First-principles data

aqueous-phase reaction between Si(CH3)2(OSiH3)2 and HF forming SiF(CH3)2(OSiH3) and SiH3(OH), 1 mol dm⁻³ in pure water, undissociated forms, no explicit solvent by PBE0-D3(BJ)/SMD//B3LYP-D4 (remark: checked against only a few measurements; the continuum hydrates HF too weakly) -> ΔG_rxn at 25 °C -30.7 kJ/mol
Ni_3 cluster on monolayer MoS2, most stable structure located, not reacted with the substrate by rev-vdW-DF2 (remark: the same calculation in r2SCAN+rVV10 missed its lab check; the program warned about an electronic state) -> binding energy per atom relative to free atoms (positive = bound) 3.51 eV
a-In–Ga–Zn–O with cation ratio In:Ga:Zn = 1:4:1, Ga atom (neighbours O at 1.86, 1.89, 1.90 and 1.95 Å; nearest metal Ga at 2.90 Å; 2.39 Å from the defect) at an O vacancy holding one H (charge 0; as H on metal; the missing O was bonded to 1 In and 3 Ga; nearest metals Ga at 1.8 Å, Ga at 2.0 Å, Ga at 2.4 Å, In at 2.5 Å and Ga at 3.3 Å) by HSE06 on r2SCAN geometries (remark: a learned potential made the glass; this form is never the stable one in HSE06) -> s-orbital spin population in the atom's PAW sphere 0.018 electrons, p component of the local spin magnetization in the PAW sphere 0.030 electrons, n_d↑ − n_d↓ in the atom's PAW sphere 0.016 electrons
gas-phase reaction Hf(NCO)(NMe2)3 → Hf(NMe2)3 + NCO by ωB97M(2)//PBE0-D3(BJ) (remark: not checked against measurements) -> bond dissociation energy at 298 K (as an enthalpy) 556.6 kJ/mol
a-In–Ga–Zn–O with cation ratio In:Ga:Zn = 4:1:1, In atom (bonded to 6 O at 2.09 to 2.48 Å), sample 3, generated by quenching, no defect introduced by r2SCAN with semicore states (remark: such values missed their lab check, which had only other elements; a learned potential made the glass) -> C_Q(¹¹⁵In) 300 MHz
uncovered (0001) face of ruthenium, O atom (in Cl3MoO; bonded to Mo, and to Ru of the surface) of the adsorbed product of the step MoOCl4 → MoOCl3* + Cl*, surface concentration Γ = 0.99 nm⁻² by PBEsol ΔSCF on r2SCAN+rVV10 geometries (remark: its lab check passed, but had no case like this; the product may have lower forms) -> O 1s core-electron binding energy (CEBE) from E_F on a scale anchored to one measured line 530.16 eV
zinc-blende InP in F-43m, As on In's site, charge +2, no free-carrier scattering, 1e20 defects/cm³ by r2SCAN + T-matrix and Boltzmann transport (remark: this method missed its lab check on dopants that give free carriers; the defect's scattering is probably a little low) -> average rate of phonon scattering by defects at 0.5 THz from bond-stiffness changes alone 0.0085 ns⁻¹, average rate of phonon scattering by defects at 1 THz from bond-stiffness changes alone 0.20 ns⁻¹, average rate of phonon scattering by defects at 1.5 THz from bond-stiffness changes alone 6.2 ns⁻¹, average rate of phonon scattering by defects at 2 THz from bond-stiffness changes alone 53 ns⁻¹, average rate of phonon scattering by defects at 3 THz from bond-stiffness changes alone 66 ns⁻¹
a-In–Ga–Zn–O with cation ratio In:Ga:Zn = 4:2:3, O atom (bonded to 2 In, 2 Ga and 1 Zn; 3.41 Å from the defect) at interstitial H (charge +1; as a hydroxyl; nearest metals Ga at 2.5 Å, In at 2.5 Å, In at 2.6 Å, Ga at 2.7 Å and In at 2.8 Å) by r²SCAN (remark: such values missed their lab check; a learned potential made the glass) -> C_Q(¹⁷O) -2.70 MHz, asymmetry parameter of the nuclear quadrupole interaction 0.42